{"compound": "Au on Si's site near the interface of pseudomorphic Si0.75Ge0.25 on Si(001)", "system": "2.1 Å into the Si0.75Ge0.25 from interface 1, at a site bonded to 4 Si", "method": "DFT-r2SCAN", "remark": "one site in one model; shallow levels aren't counted", "thermodynamically stable charge state for E_F at the Si0.75Ge0.25 valence band maximum [e]": 0.00, "equilibrium charge state with E_F at the conduction band edge of Si0.75Ge0.25 [e]": -1}
{"compound": "SiO2 on fully strained Si0.75Ge0.25(001) (a_∥ = a_Si)", "system": "Si dangling bond (backed by two Si and one Ge, a centre of the Pb family) with added S near the interface, 0.9 Å into the Si0.75Ge0.25 from interface 1", "method": "DFT-HSE06", "remark": "one site in one model; shallow levels aren't counted; a lower structure may be missing; the passivant also bonds to other atoms; the defect moves or rebonds away from this site", "thermodynamically stable charge state for E_F at the Si0.75Ge0.25 valence band maximum [e]": 1, "equilibrium charge state with E_F at the conduction band edge of Si0.75Ge0.25 [e]": -1}
{"compound": "interstitial Ge near the interface of HfO2/SiO2 on Si0.75Ge0.25(001) strained to Si", "system": "7.0 Å into the Si0.75Ge0.25 from interface 4, the lower (001) face of Si0.75Ge0.25 against SiO2, bonded to 2 Ge + 4 Si at charge +2, bonded to 3 Si at charge -2", "method": "HISS", "remark": "one site in one model; shallow levels aren't counted", "thermodynamically stable charge state for E_F at the Si0.75Ge0.25 valence band maximum [e]": 2, "equilibrium charge state with E_F at the conduction band edge of Si0.75Ge0.25 [e]": -1}